SnTa$_3$S$_6$ [P6$_3$/mcm, No. 193], r2SCAN-relaxed structure | r2SCAN + Boltzmann transport with a constant mean free path (remark: not checked against measurements) | three-axis average of the transverse orbital MR at a field-mean free path product of 100 T nm 2.4 % | three-axis average of the transverse orbital MR at a field-mean free path product of 1000 T nm 53 % | ordinary (orbital) longitudinal magnetoresistance averaged over three axes at a field–mean-free-path product of 100 T nm 0.093 % | ordinary (orbital) longitudinal magnetoresistance averaged over three axes at a field–mean-free-path product of 1000 T nm 0.56 %
BaGe$_3$ [P6$_3$/mmc, No. 194], r2SCAN-relaxed structure | r2SCAN + Boltzmann transport with a constant mean free path (remark: not checked against measurements) | three-axis average of the transverse orbital MR at a field-mean free path product of 100 T nm 1.3 % | three-axis average of the transverse orbital MR at a field-mean free path product of 1000 T nm 28 % | ordinary (orbital) longitudinal magnetoresistance averaged over three axes at a field–mean-free-path product of 100 T nm 0.65 % | ordinary (orbital) longitudinal magnetoresistance averaged over three axes at a field–mean-free-path product of 1000 T nm 13 %
YPtGe [Pnma, No. 62], r2SCAN-optimized geometry with lattice parameters b < a < c | r2SCAN+SOC + Boltzmann transport with a constant mean free path (remark: not checked against measurements) | three-axis average of the transverse orbital MR at a field-mean free path product of 100 T nm 3.2 % | three-axis average of the transverse orbital MR at a field-mean free path product of 1000 T nm 76 % | ordinary (orbital) longitudinal magnetoresistance averaged over three axes at a field–mean-free-path product of 100 T nm 1.2 % | ordinary (orbital) longitudinal magnetoresistance averaged over three axes at a field–mean-free-path product of 1000 T nm 19 %
MoSi2-type Au$_2$Al, r2SCAN-relaxed structure | r2SCAN+SOC + Boltzmann transport with a constant mean free path (remark: not checked against measurements; the lattice has imaginary phonons at 295 K in one or more functionals) | three-axis average of the transverse orbital MR at a field-mean free path product of 100 T nm 0.51 % | three-axis average of the transverse orbital MR at a field-mean free path product of 1000 T nm 23 % | ordinary (orbital) longitudinal magnetoresistance averaged over three axes at a field–mean-free-path product of 100 T nm 0.32 % | ordinary (orbital) longitudinal magnetoresistance averaged over three axes at a field–mean-free-path product of 1000 T nm 16 %
Sc$_3$P [Pnma, No. 62], crystal structure from r2SCAN, cell edges c, a, b in order of increasing length | LAK + Boltzmann transport with a constant mean free path (remark: not checked against measurements) | three-axis average of the transverse orbital MR at a field-mean free path product of 100 T nm 4.3 % | three-axis average of the transverse orbital MR at a field-mean free path product of 1000 T nm 110 % | ordinary (orbital) longitudinal magnetoresistance averaged over three axes at a field–mean-free-path product of 100 T nm 1.6 % | ordinary (orbital) longitudinal magnetoresistance averaged over three axes at a field–mean-free-path product of 1000 T nm 20 %
Ba$_2$MgIr$_4$Ge$_4$ [Cmcm, No. 63], r2SCAN-optimized geometry with lattice parameters b < a < c | r2SCAN + Boltzmann transport with a constant mean free path (remark: not checked against measurements) | three-axis average of the transverse orbital MR at a field-mean free path product of 100 T nm 3.6 % | three-axis average of the transverse orbital MR at a field-mean free path product of 1000 T nm 96 % | ordinary (orbital) longitudinal magnetoresistance averaged over three axes at a field–mean-free-path product of 100 T nm 2.2 % | ordinary (orbital) longitudinal magnetoresistance averaged over three axes at a field–mean-free-path product of 1000 T nm 37 %
A15 V$_3$Co, r2SCAN-relaxed structure | PBEsol + Boltzmann transport with a constant mean free path (remark: not checked against measurements) | three-axis average of the transverse orbital MR at a field-mean free path product of 100 T nm 0.97 % | three-axis average of the transverse orbital MR at a field-mean free path product of 1000 T nm 24 % | ordinary (orbital) longitudinal magnetoresistance averaged over three axes at a field–mean-free-path product of 100 T nm 0.47 % | ordinary (orbital) longitudinal magnetoresistance averaged over three axes at a field–mean-free-path product of 1000 T nm 4.7 %
Nb$_3$Au$_2$ [I4/mmm, No. 139], r2SCAN-relaxed structure | LAK + Boltzmann transport with a constant mean free path (remark: not checked against measurements) | three-axis average of the transverse orbital MR at a field-mean free path product of 100 T nm 1.9 % | three-axis average of the transverse orbital MR at a field-mean free path product of 1000 T nm 47 % | ordinary (orbital) longitudinal magnetoresistance averaged over three axes at a field–mean-free-path product of 100 T nm 1.0 % | ordinary (orbital) longitudinal magnetoresistance averaged over three axes at a field–mean-free-path product of 1000 T nm 24 %
LuNi$_2$Ge$_2$ [I4/mmm, No. 139], r2SCAN-relaxed structure | r2SCAN + Boltzmann transport with a constant mean free path (remark: not checked against measurements) | three-axis average of the transverse orbital MR at a field-mean free path product of 100 T nm 0.96 % | three-axis average of the transverse orbital MR at a field-mean free path product of 1000 T nm 22 % | ordinary (orbital) longitudinal magnetoresistance averaged over three axes at a field–mean-free-path product of 100 T nm 0.48 % | ordinary (orbital) longitudinal magnetoresistance averaged over three axes at a field–mean-free-path product of 1000 T nm 11 %
ullmannite-type NiSbSe, r2SCAN-relaxed structure | r2SCAN + Boltzmann transport with a constant mean free path (remark: not checked against measurements) | three-axis average of the transverse orbital MR at a field-mean free path product of 100 T nm 1.1 % | three-axis average of the transverse orbital MR at a field-mean free path product of 1000 T nm 50 % | ordinary (orbital) longitudinal magnetoresistance averaged over three axes at a field–mean-free-path product of 100 T nm 0.76 % | ordinary (orbital) longitudinal magnetoresistance averaged over three axes at a field–mean-free-path product of 1000 T nm 26 %
BaAu$_2$Sb$_2$ [P2$_1$/m, No. 11], r2SCAN-optimized geometry with lattice parameters b < a < c | LAK + Boltzmann transport with a constant mean free path (remark: not checked against measurements; without dispersion, so weakly bound layers or chains may lie too far apart) | three-axis average of the transverse orbital MR at a field-mean free path product of 100 T nm 3.4 % | three-axis average of the transverse orbital MR at a field-mean free path product of 1000 T nm 80 % | ordinary (orbital) longitudinal magnetoresistance averaged over three axes at a field–mean-free-path product of 100 T nm 1.3 % | ordinary (orbital) longitudinal magnetoresistance averaged over three axes at a field–mean-free-path product of 1000 T nm 24 %
SrAu$_2$Al$_2$ [P4/nmm, No. 129], r2SCAN-relaxed structure | r2SCAN+SOC + Boltzmann transport with a constant mean free path (remark: not checked against measurements) | three-axis average of the transverse orbital MR at a field-mean free path product of 100 T nm 2.3 % | three-axis average of the transverse orbital MR at a field-mean free path product of 1000 T nm 82 % | ordinary (orbital) longitudinal magnetoresistance averaged over three axes at a field–mean-free-path product of 100 T nm 1.0 % | ordinary (orbital) longitudinal magnetoresistance averaged over three axes at a field–mean-free-path product of 1000 T nm 17 %